Relaxed structures from a DFT study of CH3CH2I adsorbed on Rh(111) precovered with 3.0 PF3 per nm²

They can include metastable forms and reference structures, such as a clean host or a free molecule. Learned potentials proposed many of the starting structures, and made any amorphous part.

A slab (C2F9H5IP3Rh64), relaxed in rev-vdW-DF2 with the first 32 atoms held:
84
Lattice="10.7803 0 0 -5.3901 9.336 0 0 0 25" pbc="T T F"
Rh 0 1.556 6
Rh 2.695 1.556 6
Rh 5.39 1.556 6
Rh 8.085 1.556 6
Rh -1.347 3.89 6
Rh 1.347 3.89 6
Rh 4.043 3.89 6
Rh 6.738 3.89 6
Rh -2.695 6.224 6
Rh 0 6.224 6
Rh 2.695 6.224 6
Rh 5.39 6.224 6
Rh -4.043 8.558 6
Rh -1.348 8.558 6
Rh 1.348 8.558 6
Rh 4.043 8.558 6
Rh 1.347 0.778 8.2
Rh 4.043 0.778 8.2
Rh 6.738 0.778 8.2
Rh 9.433 0.778 8.2
Rh 0 3.112 8.2
Rh 2.695 3.112 8.2
Rh 5.39 3.112 8.2
Rh 8.085 3.112 8.2
Rh -1.347 5.446 8.2
Rh 1.347 5.446 8.2
Rh 4.043 5.446 8.2
Rh 6.738 5.446 8.2
Rh -2.695 7.78 8.2
Rh 0 7.78 8.2
Rh 2.695 7.78 8.2
Rh 5.39 7.78 8.2
Rh 5.389 0 10.357
Rh 8.083 0.003 10.379
Rh 10.773 0.004 10.367
Rh 1.332 2.341 10.375
Rh 4.032 2.332 10.385
Rh 6.737 2.339 10.375
Rh 9.43 2.33 10.407
Rh -0.009 4.683 10.382
Rh 2.688 4.673 10.357
Rh 5.389 4.675 10.373
Rh 8.082 4.666 10.355
Rh -1.356 7.002 10.373
Rh 1.342 7.005 10.381
Rh 4.042 7.006 10.385
Rh 6.73 6.998 10.368
Rh -2.704 9.328 10.36
Rh 5.369 1.563 12.523
Rh -1.369 3.913 12.525
Rh 1.349 3.923 12.518
Rh 4.033 3.897 12.521
Rh 6.733 3.894 12.524
Rh -2.706 6.227 12.526
Rh 2.687 6.226 12.527
Rh -4.045 8.541 12.515
Rh -1.355 8.576 12.516
Rh 1.335 8.567 12.526
Rh 4.027 8.553 12.527
Rh -0.017 1.582 12.59
Rh 2.724 1.574 12.576
Rh 8.065 1.558 12.712
Rh -0.015 6.241 12.716
Rh 5.387 6.224 12.708
I 1.407 1.182 14.832
P 7.955 1.499 14.836
P 5.478 6.158 14.833
P -0.143 6.437 14.832
H 1.614 3.86 15.105
F -0.864 7.678 15.507
F 8.496 0.23 15.618
F 6.566 1.611 15.592
F 5.985 4.85 15.574
F 6.383 7.181 15.641
F 8.727 2.586 15.695
H 3.914 3.03 15.726
F -0.871 5.315 15.683
F 4.16 6.361 15.689
F 1.182 6.498 15.7
C 1.762 3.134 15.918
C 3.144 3.138 16.505
H 0.933 3.168 16.636
H 3.313 4.106 17.006
H 3.285 2.343 17.252

A slab (C2F9H5IP3Rh64), relaxed in rev-vdW-DF2 with the first 32 atoms held:
84
Lattice="10.7803 0 0 -5.3901 9.336 0 0 0 25" pbc="T T F"
Rh 0 1.556 6
Rh 2.695 1.556 6
Rh 5.39 1.556 6
Rh 8.085 1.556 6
Rh -1.347 3.89 6
Rh 1.347 3.89 6
Rh 4.043 3.89 6
Rh 6.738 3.89 6
Rh -2.695 6.224 6
Rh 0 6.224 6
Rh 2.695 6.224 6
Rh 5.39 6.224 6
Rh -4.043 8.558 6
Rh -1.348 8.558 6
Rh 1.348 8.558 6
Rh 4.043 8.558 6
Rh 1.347 0.778 8.2
Rh 4.043 0.778 8.2
Rh 6.738 0.778 8.2
Rh 9.433 0.778 8.2
Rh 0 3.112 8.2
Rh 2.695 3.112 8.2
Rh 5.39 3.112 8.2
Rh 8.085 3.112 8.2
Rh -1.347 5.446 8.2
Rh 1.347 5.446 8.2
Rh 4.043 5.446 8.2
Rh 6.738 5.446 8.2
Rh -2.695 7.78 8.2
Rh 0 7.78 8.2
Rh 2.695 7.78 8.2
Rh 5.39 7.78 8.2
Rh 2.695 0.009 10.368
Rh 5.391 0.004 10.355
Rh 8.088 0.004 10.407
Rh 10.773 0.004 10.367
Rh 1.343 2.333 10.385
Rh 4.036 2.331 10.373
Rh 6.733 2.333 10.375
Rh 9.43 2.335 10.379
Rh -2.696 4.668 10.357
Rh -0.005 4.672 10.381
Rh 2.687 4.672 10.357
Rh 5.386 4.678 10.385
Rh -4.04 7.013 10.36
Rh -1.352 7.009 10.373
Rh 1.33 7.003 10.382
Rh 4.029 7.012 10.375
Rh -0.004 1.573 12.527
Rh 5.384 1.558 12.524
Rh -1.362 3.897 12.526
Rh 1.342 3.896 12.527
Rh 4.032 3.895 12.521
Rh 6.721 3.905 12.523
Rh -2.714 6.221 12.516
Rh 2.668 6.207 12.519
Rh -4.029 8.569 12.515
Rh -1.355 8.566 12.526
Rh 1.317 8.566 12.526
Rh 5.389 6.19 12.576
Rh 4.012 8.56 12.59
Rh 2.694 1.559 12.709
Rh 8.073 1.573 12.712
Rh -0.022 6.229 12.716
P 2.797 1.519 14.833
P 8.067 1.7 14.836
P -0.256 6.243 14.831
I 5.076 7.531 14.831
H 2.858 6.016 15.11
F -1.692 6.252 15.506
F 2.357 0.228 15.644
F 4.184 1.728 15.574
F 9.437 1.864 15.619
F 7.278 2.848 15.59
F 7.509 0.489 15.695
F 1.968 2.565 15.687
H 4.726 4.438 15.732
F 0.351 5.065 15.701
F 0.354 7.434 15.682
C 3.563 6.253 15.922
C 4.252 5.054 16.51
H 3.122 6.956 16.639
H 3.498 4.427 17.016
H 5.013 5.331 17.254

A slab (C2F9H5IP3Rh64), relaxed in rev-vdW-DF2 with the first 32 atoms held:
84
Lattice="10.7803 0 0 -5.3901 9.336 0 0 0 25" pbc="T T F"
Rh 0 1.556 6
Rh 2.695 1.556 6
Rh 5.39 1.556 6
Rh 8.085 1.556 6
Rh -1.347 3.89 6
Rh 1.347 3.89 6
Rh 4.043 3.89 6
Rh 6.738 3.89 6
Rh -2.695 6.224 6
Rh 0 6.224 6
Rh 2.695 6.224 6
Rh 5.39 6.224 6
Rh -4.043 8.558 6
Rh -1.348 8.558 6
Rh 1.348 8.558 6
Rh 4.043 8.558 6
Rh 1.347 0.778 8.2
Rh 4.043 0.778 8.2
Rh 6.738 0.778 8.2
Rh 9.433 0.778 8.2
Rh 0 3.112 8.2
Rh 2.695 3.112 8.2
Rh 5.39 3.112 8.2
Rh 8.085 3.112 8.2
Rh -1.347 5.446 8.2
Rh 1.347 5.446 8.2
Rh 4.043 5.446 8.2
Rh 6.738 5.446 8.2
Rh -2.695 7.78 8.2
Rh 0 7.78 8.2
Rh 2.695 7.78 8.2
Rh 5.39 7.78 8.2
Rh 0.003 0.004 10.407
Rh 2.688 0.004 10.367
Rh 5.389 0.009 10.368
Rh 8.086 0.003 10.355
Rh 1.344 2.334 10.379
Rh 4.038 2.333 10.385
Rh 6.731 2.331 10.373
Rh 9.428 2.332 10.375
Rh -2.699 4.678 10.385
Rh -0.001 4.668 10.357
Rh 2.69 4.671 10.381
Rh 5.382 4.671 10.357
Rh -1.345 7.013 10.36
Rh 1.344 7.009 10.373
Rh 4.025 7.003 10.382
Rh 6.724 7.012 10.375
Rh 2.692 1.572 12.527
Rh 8.079 1.558 12.524
Rh -1.364 3.905 12.523
Rh 1.333 3.896 12.526
Rh 4.037 3.896 12.527
Rh 6.727 3.894 12.521
Rh -0.019 6.221 12.516
Rh 5.363 6.207 12.518
Rh -1.334 8.568 12.515
Rh 1.34 8.566 12.526
Rh 4.012 8.566 12.525
Rh -2.696 6.189 12.576
Rh -4.074 8.56 12.59
Rh -0.012 1.573 12.712
Rh 5.389 1.559 12.708
Rh 2.673 6.228 12.717
P 5.492 1.514 14.833
P -0.015 1.695 14.836
P 2.437 6.241 14.832
I -3.015 7.527 14.832
H 5.547 6.014 15.107
F 1.001 6.24 15.505
F 5.056 0.22 15.642
F 6.878 1.726 15.574
F 1.355 1.861 15.618
F -0.806 2.841 15.593
F 10.211 0.482 15.694
F 4.659 2.556 15.688
H 7.411 4.434 15.734
F 3.051 5.066 15.702
F 3.039 7.436 15.683
C 6.249 6.25 15.92
C 6.934 5.05 16.511
H 5.807 6.954 16.636
H 6.177 4.423 17.013
H 7.692 5.326 17.258

A slab (C2F9H5IP3Rh64), relaxed in rev-vdW-DF2 with the first 32 atoms held:
84
Lattice="10.7803 0 0 -5.3901 9.336 0 0 0 25" pbc="T T F"
Rh 0 1.556 6
Rh 2.695 1.556 6
Rh 5.39 1.556 6
Rh 8.085 1.556 6
Rh -1.347 3.89 6
Rh 1.347 3.89 6
Rh 4.043 3.89 6
Rh 6.738 3.89 6
Rh -2.695 6.224 6
Rh 0 6.224 6
Rh 2.695 6.224 6
Rh 5.39 6.224 6
Rh -4.043 8.558 6
Rh -1.348 8.558 6
Rh 1.348 8.558 6
Rh 4.043 8.558 6
Rh 1.347 0.778 8.2
Rh 4.043 0.778 8.2
Rh 6.738 0.778 8.2
Rh 9.433 0.778 8.2
Rh 0 3.112 8.2
Rh 2.695 3.112 8.2
Rh 5.39 3.112 8.2
Rh 8.085 3.112 8.2
Rh -1.347 5.446 8.2
Rh 1.347 5.446 8.2
Rh 4.043 5.446 8.2
Rh 6.738 5.446 8.2
Rh -2.695 7.78 8.2
Rh 0 7.78 8.2
Rh 2.695 7.78 8.2
Rh 5.39 7.78 8.2
Rh 2.69 0.01 10.377
Rh 5.391 0.001 10.354
Rh 8.086 0.007 10.403
Rh 10.767 0.003 10.37
Rh 1.343 2.335 10.383
Rh 4.037 2.332 10.371
Rh 6.733 2.334 10.375
Rh 9.428 2.335 10.381
Rh -2.694 4.67 10.357
Rh -0.005 4.67 10.377
Rh 2.689 4.671 10.353
Rh 5.387 4.671 10.374
Rh -1.347 7.007 10.379
Rh 1.335 7.005 10.377
Rh 4.022 7.011 10.372
Rh 6.732 7.005 10.372
Rh -0.005 1.566 12.526
Rh 5.383 1.56 12.527
Rh -1.361 3.898 12.525
Rh 1.341 3.896 12.526
Rh 4.037 3.896 12.511
Rh 6.724 3.909 12.521
Rh -2.711 6.225 12.523
Rh 2.663 6.204 12.532
Rh -4.03 8.568 12.512
Rh -1.356 8.565 12.524
Rh 1.314 8.573 12.521
Rh 5.395 6.201 12.579
Rh 4.034 8.567 12.593
Rh 2.694 1.567 12.708
Rh 8.072 1.576 12.719
Rh -0.014 6.227 12.709
P 2.803 1.673 14.83
P 7.987 1.713 14.841
P -0.039 6.181 14.835
I 4.365 7.11 14.829
H -3.861 7.925 15.199
F 6.927 0.859 15.648
F 3.575 2.856 15.55
F 7.706 3.097 15.565
F 0.402 4.875 15.616
F -1.395 6.421 15.624
F 3.467 0.489 15.654
F 9.253 1.308 15.71
F 1.473 1.77 15.687
F 0.84 7.204 15.668
C 6.183 7.787 16.003
H -4.926 8.748 16.416
H 6.796 5.775 16.532
C 6.543 6.731 17.012
H -3.344 7.068 17.566
H 5.739 6.565 17.743

A slab (C2F9H5IP3Rh64), relaxed in rev-vdW-DF2 with the first 32 atoms held:
84
Lattice="10.7803 0 0 -5.3901 9.336 0 0 0 25" pbc="T T F"
Rh 0 1.556 6
Rh 2.695 1.556 6
Rh 5.39 1.556 6
Rh 8.085 1.556 6
Rh -1.347 3.89 6
Rh 1.347 3.89 6
Rh 4.043 3.89 6
Rh 6.738 3.89 6
Rh -2.695 6.224 6
Rh 0 6.224 6
Rh 2.695 6.224 6
Rh 5.39 6.224 6
Rh -4.043 8.558 6
Rh -1.348 8.558 6
Rh 1.348 8.558 6
Rh 4.043 8.558 6
Rh 1.347 0.778 8.2
Rh 4.043 0.778 8.2
Rh 6.738 0.778 8.2
Rh 9.433 0.778 8.2
Rh 0 3.112 8.2
Rh 2.695 3.112 8.2
Rh 5.39 3.112 8.2
Rh 8.085 3.112 8.2
Rh -1.347 5.446 8.2
Rh 1.347 5.446 8.2
Rh 4.043 5.446 8.2
Rh 6.738 5.446 8.2
Rh -2.695 7.78 8.2
Rh 0 7.78 8.2
Rh 2.695 7.78 8.2
Rh 5.39 7.78 8.2
Rh 10.775 0.005 10.352
Rh -1.348 2.342 10.376
Rh 1.343 2.339 10.373
Rh 4.028 2.337 10.377
Rh 6.731 2.342 10.357
Rh -2.695 4.669 10.356
Rh -0.004 4.673 10.381
Rh 2.686 4.67 10.356
Rh 5.391 4.679 10.375
Rh -1.347 7.007 10.407
Rh 1.342 7 10.376
Rh 4.041 7.003 10.377
Rh 6.731 6.998 10.386
Rh -2.705 9.325 10.37
Rh -0.007 9.333 10.366
Rh 2.696 9.333 10.361
Rh 5.411 1.574 12.521
Rh 1.368 3.896 12.516
Rh 4.028 3.892 12.517
Rh 6.719 3.895 12.516
Rh -2.697 6.202 12.526
Rh 2.691 6.226 12.526
Rh -4.09 8.552 12.535
Rh 1.353 8.58 12.52
Rh 4.023 8.555 12.514
Rh -0.016 1.552 12.591
Rh 2.67 1.58 12.575
Rh 8.059 1.555 12.591
Rh -1.365 3.899 12.605
Rh -1.351 8.563 12.594
Rh 0.009 6.224 12.716
Rh 5.378 6.22 12.715
P 9.427 2.262 14.427
I 2.864 0.22 14.835
H 5.678 1.94 14.839
P 0.186 6.25 14.843
P 5.302 6.191 14.843
F 9.327 0.907 15.308
F -0.132 2.851 15.322
F 8.31 3.03 15.319
F 4.8 4.892 15.605
F 1.262 5.356 15.577
F 4.408 7.23 15.627
F 0.549 7.609 15.581
F -1.055 5.875 15.743
F 6.629 6.397 15.681
C 5.469 1.687 15.902
H 3.479 2.618 15.963
H 5.959 0.734 16.135
C 4.003 1.683 16.191
H 5.955 2.486 16.489
H 3.718 1.284 17.172
